Calculated properties

## Nb (space group #229), Cd solute
optB86b-vdW on r2SCAN geometries results
remark: the same calculation in r2SCAN missed its lab check on differences between solutes
activation energy for vacancy-mediated diffusion at equilibrium, referenced to the most stable site: 3.25 eV

## gaseous MoF5(SH), name: pentafluoro(sulfanyl)molybdenum
CCSD(T)//ωB97X-D3(BJ) results
remark: not checked against measurements
IP_vert: 11.21 eV
adiabatic ionisation energy to the rearranged cation: 10.13 eV
EA_ad: 4.13 eV

## 4H-SiC (space group P63mc), K on Si's site, 4H polytype, quasi-cubic (k) Si site, charge +1, 2 unpaired electrons
DFT-HSE06 results
remark: from a small supercell, whose images affect the defect strongly
smallest eigenvalue of the on-site force-constant matrix of K: 9.6 eV/Å²
K self-force constant in the principal direction of intermediate stiffness: 9.6 eV/Å²
K self-force constant along the stiffest principal axis: 10.1 eV/Å²

## amorphous SiO2 with 4.1 F per nm², ligand transfer F* + SiCl(CH3)3 → Cl* + SiF(CH3)3, which hands Cl to a top Si atom (originally bonded to 3 O and 1 F), 1.45 nm² cell
RPBE//r2SCAN+rVV10 results
remark: not checked against measurements; one patch of a glass that a learned potential made; the surface is metastable, as it has a lower form
initial-state adsorption energy E_ads (negative values indicate binding): 0.26 eV
ΔE_rxn (separated reactants → separated products): 0.18 eV
reaction energy from the separated reactants to the adsorbed products, before desorption: 1.53 eV
energy to desorb the gaseous product: -1.35 eV